First-principles data

compound & symmetry & system & theory & remark & result \\
\hline
3C-SiC & - & Fe substituting for Si (Fe$_{\mathrm{Si}}$), total magnetic moment 3 μB for q = +1 and 4 μB for q = 0 & r2SCAN + one-dimensional multiphonon theory with HSE06 coupling & a lower electronic state was found; from an extrapolated curve; such values missed their lab check badly, and real capture can be far faster & direct multiphonon hole capture cross-section at 300 K, charge state 0 2e-15 cm² \\
m-HfO$_{2}$ & - & interstitial H atom complexed with Sn substituting for Hf (H$_{\mathrm{i}}$–Sn$_{\mathrm{Hf}}$), total spin moment of 1 μB in the 0 charge state and 0 μB in the -1 charge state, with a metastable structure in the -1 charge state & HISS + one-dimensional multiphonon theory with HSE06 coupling & one charge is never the lowest (negative U); such values missed their lab check badly, and real capture can be far faster & σ$_{n}$(T = 300 K) for direct multiphonon capture of an electron at a defect of charge 0 3.1e-15 cm² \\
ordered Hf$_{0.5}$Zr$_{0.5}$O$_{2}$ & Pc & C substituting for O (C$_{\mathrm{O}}$), O site, 1 Hf + 2 Zr neighbours at a mean 2.11 Å, net moment 0 μB at charge 0 and 1 μB at charge -1, metastable form at charge -1 & HISS + one-dimensional multiphonon theory with HSE06 coupling & one charge is never the lowest (negative U); a lower electronic state was found; one vibration describes it poorly; from an extrapolated curve; other routes probably dominate; such values missed their lab check badly, and real capture can be far faster & σ$_{n}$(T = 300 K) for direct multiphonon capture of an electron at a defect of charge 0 9.3e-18 cm² \\